DFT results

crystal; space group; system; theory; result
(100)-oriented Cu3Ge surface; I4/mmm, tetragonal; 3.7 Å film; r2SCAN; electronic density of states near the Fermi level (within about 0.2 eV) 0.346 states/eV per atom
TiNbMo2; Fm-3m; -; PBEsol; "electronic density of states near the Fermi level (within about 0.2 eV) 1.108 states/eV per atom; average electron speed at the Fermi level 5.083 10⁵ m/s; Voigt–Reuss–Hill shear modulus 50.39 GPa; Young's modulus (Voigt–Reuss–Hill average) 140.0 GPa; elastic stiffness constant C11 317.8 GPa; elastic stiffness constant C12 155.4 GPa"